{"compound": "a free-standing (-111) film of 6 cation layers cut from monoclinic (P21/c) ZrO2", "system": "with 2 H2O taken up on each face, doped with 1 Ti for Zr per 44 Å² cell, dopants in the second cation layer", "method": "r²SCAN+rVV10", "remark": "not checked against measurements", "doping reaction energy (reactant: rutile TiO₂, by-product: monoclinic ZrO₂) [eV per Ti]": 0.367}